Calculated properties

Bi2NaSbO6(110) slab [Pa-3, no. 205] / r2SCAN+U / surface energy γ: 1.03 J/m²
Bi2Mn2CaSrH2(01-11) slab [P3m1, no. 156] / r2SCAN / surface energy γ: 0.52 J/m²
CsSbS2O8(01-11) slab [P-3, no. 147] / r2SCAN+rVV10 / surface energy γ: 0.20 J/m²
TiZrPb2O6(001) slab [P4mm, no. 99] / r2SCAN / surface energy γ: 0.72 J/m²